the Bethe-Salpeter equation for an X-ray absorption spectrum (on r²SCAN's bands) run on (HF)₃(NF₃) in R3 finished: cross-section at the first peak of the N K edge by the Bethe-Salpeter equation = 25.627 Mb
the Bethe-Salpeter equation for an X-ray absorption spectrum (on r²SCAN's bands) run on (HF)(NF₃) in Cmc2₁ finished: cross-section at the first peak of the N K edge by the Bethe-Salpeter equation = 24.9 Mb
the Bethe-Salpeter equation for an X-ray absorption spectrum (on r²SCAN's bands) run on HCN (hydrocyanic acid) in Imm2 finished: cross-section at the first peak of the N K edge by the Bethe-Salpeter equation = 10.508 Mb
the Bethe-Salpeter equation for an X-ray absorption spectrum (on r²SCAN's bands) run on (NO)(BrF₄) in I4cm finished: cross-section at the first peak of the N K edge by the Bethe-Salpeter equation = 16.994 Mb
the Bethe-Salpeter equation for an X-ray absorption spectrum (on r²SCAN's bands) run on (NO2)PF6 in Cmmm finished: cross-section at the first peak of the N K edge by the Bethe-Salpeter equation = 14.958 Mb
the Bethe-Salpeter equation for an X-ray absorption spectrum (on r²SCAN's bands) run on CNOF5 in P1 finished: cross-section at the first peak of the N K edge by the Bethe-Salpeter equation = 8.203 Mb
the Bethe-Salpeter equation for an X-ray absorption spectrum (on r²SCAN's bands) run on NO₃Br (bromine nitrate) in P2₁/m finished: cross-section at the first peak of the N K edge by the Bethe-Salpeter equation = 7.213 Mb
the Bethe-Salpeter equation for an X-ray absorption spectrum (on r²SCAN's bands) run on (NO₂)BF₄ in R3m finished: cross-section at the first peak of the N K edge by the Bethe-Salpeter equation = 15.59 Mb